According to r2SCAN, Bi<sub>3</sub>Ta<sub>12</sub>MoO<sub>36</sub> in P1 has a density of 8.62 g/cm³, an energy above competing phases of 48 meV/atom and a cohesive energy of 6.81 eV/atom. According to r2SCAN, Th<sub>5</sub>Si<sub>4</sub> in P4<sub>1</sub>2<sub>1</sub>2 has a density of 9.07 g/cm³, an energy above competing phases of 24 meV/atom, a cohesive energy of 6.05 eV/atom and a states at Fermi level of 0.70 per eV per atom. At the r2SCAN level, the (201) surface plane of Fe<sub>7</sub>Ni<sub>5</sub> in Cmmm shows a surface energy of 2.21 J/m². At the HSE06 level, Sr<sub>7</sub>Mn<sub>4</sub>GaSb<sub>4</sub>O<sub>24</sub> in P1 shows a largest atomic moment of 3.97 μB, a magnetisation of 0.02 T and a lead of parallel spins over the best other order of -2 meV per magnetic atom. At the PBEsol level, orthorhombic NiGe in Pnma shows a density of 8.32 g/cm³, an energy above competing phases of -36 meV/atom and a states at Fermi level of 0.29 per eV per atom. At the r2SCAN level, LiAu<sub>3</sub>Ga in P2<sub>1</sub>/m shows a formation energy of -0.35 eV per atom. At the r2SCAN level, PrNiGa in Pnma shows a volume of 19.2 Å³ per atom. At the r2SCAN+rVV10 level, LaNiSb2 in P4/nmm shows a formation energy of -0.86 eV per atom. According to BEEF-vdW, Zr<sub>2</sub>Ge in I4/mcm has a volume of 20.2 Å³ per atom. At the r2SCAN level, NdRuAsO in P4/nmm shows a formation energy of -2.02 eV per atom. According to r2SCAN, the (0001) surface plane of NiRh<sub>3</sub>Cd<sub>2</sub> in R-3m (NM calculation) has a surface energy of 1.61 J/m². According to LDA, Ti<sub>5</sub>N<sub>2</sub> in C2/c has a formation energy of -1.34 eV per atom.